Formula & Space group & Case & observed & Method & Remark & Highest-frequency Γ mode without LO–TO splitting [cm^-1] \\
\hline
Mg$_5$O$_6$Zn & P4/mmm & - & - & DFT (PBEsol) & without LO-TO splitting & 649 \\
MoSi$_6$TiW & Fmm2 & - & - & DFT (PBEsol) & without LO-TO splitting & 402 \\
Al$_2$Ru & Fddd & - & - & DFT (r2SCAN) & without LO-TO splitting & 477 \\
W4GeSi7 & Pmm2 & - & - & SevenNet-l3i5 (machine-learned potential) & without LO-TO splitting & 469 \\
Ag2Ga2SeSTe2 & C2 & - & - & hybrid DFT (HSE06) & without LO-TO splitting & 323 \\
ordered Sr$_{0.8}$Ca$_{0.2}$Te & I4/mmm & - & - & DFT (r2SCAN) & without LO-TO splitting & 172 \\
Mn3FeAl4 & P4/mmm & -1.5% biaxial strain in the (110) plane & - & DFT (PBEsol) & without LO-TO splitting & 379 \\
AsMgPPb & I2$_1$2$_1$2$_1$ & - & - & PET-MAD-S 1.6 (machine-learned potential) & without LO-TO splitting & 340 \\
Hf$_2$S$_4$Se$_2$Zr & Cm & - & - & r²SCAN+D3(BJ) & without LO-TO splitting & 315 \\
F$_6$SrZn$_2$ & P$\bar{3}$1m & under uniaxial strain of +1% in the [1$\bar{1}$00] direction & - & DFT (PBEsol) & without LO-TO splitting & 437 \\
LaSc3O6 & R-3 & - & - & PET-OMat-S (machine-learned potential) & without LO-TO splitting & 599 \\
LaLuNb2O8 & Cm & +2% biaxial strain in the (001) plane & - & DFT (r2SCAN) & without LO-TO splitting & 862 \\
AgGa$_2$LiS$_4$ & I$\bar{4}$2m & under biaxial strain of -1.2% in the (001) plane & - & SevenNet-l3i5 (machine-learned potential) & without LO-TO splitting & 394 \\
Ta4Nb3Ti & P4/mmm & - & - & DFT (PBEsol) & without LO-TO splitting & 214 \\
HfIn$_3$N$_4$ & Pm$\bar{3}$m & +1.6% biaxial strain parallel to (110), zero out-of-plane strain & - & MACE-MPA-0 (machine-learned potential) & without LO-TO splitting & 384 \\
ScZn2 & P6/mmm & -2% biaxial strain in the (0001) plane & - & PET-OMat-S (machine-learned potential) & without LO-TO splitting & 233 \\
AlF$_6$NaSn & P1 & - & - & DFT (PBEsol) & without LO-TO splitting & 590 \\
SrIr3B2 & P6/mmm & on the lattice of BaIr3B2 & - & hybrid DFT (HSE06) & without LO-TO splitting & 629 \\
Ni2AuCd & P4/mmm & - & - & DFT (r2SCAN) & without LO-TO splitting & 224 \\
MgPd$_2$Zr & Fm$\bar{3}$m & - & - & DFT (r2SCAN) & without LO-TO splitting & 261 \\
KNaLiVTe4 & I-4 & - & - & DFT (PBEsol) & without LO-TO splitting & 310 \\
Ba$_2$Br$_2$HgO$_2$ & C2/m & - & - & r²SCAN+D4 & without LO-TO splitting & 584 \\
Zn4SSeTe2 & Amm2 & - & - & PET-OMat-S (machine-learned potential) & without LO-TO splitting & 244 \\
CoCu$_2$Ni$_3$Sn$_2$ & Fmmm & - & - & DFT (r2SCAN) & without LO-TO splitting & 267 \\
Ga$_2$LuPt$_2$Sr & P$\bar{3}$m1 & - & - & hybrid DFT (HSE06) & without LO-TO splitting & 197 \\
α-GeTe & R3m & +5.4% shear strain between [11-20] and [1-100] & unstrained GeTe (rhombohedral, R3m): highest zone-centre phonon 122 cm⁻¹ (A1 mode, Raman) & DFT (r2SCAN) & without LO-TO splitting & 160 \\
CaCu$_3$Ge & P4mm & - & - & PET-OMat-S (machine-learned potential) & without LO-TO splitting & 254 \\
Al$_2$BGa$_2$Sb$_5$ & R3m & - & - & DFT (r2SCAN) & without LO-TO splitting & 553 \\
C11b AlCr$_2$ & - & under uniaxial strain of +2% in the [100] direction & - & PET-OMat-S (machine-learned potential) & without LO-TO splitting & 368 \\
AlCa$_2$O$_4$ & I4/mmm & - & - & SevenNet-0 (machine-learned potential) & without LO-TO splitting & 682 \\
CHfSc$_2$Sn & P4/mmm & - & - & PET-OMAD-S (machine-learned potential) & without LO-TO splitting & 576 \\
AlGa$_2$Mo$_3$Sb$_3$ & Fmm2 & under biaxial strain of -0.8% in the (100) plane & - & DFT (r2SCAN) & without LO-TO splitting & 337 \\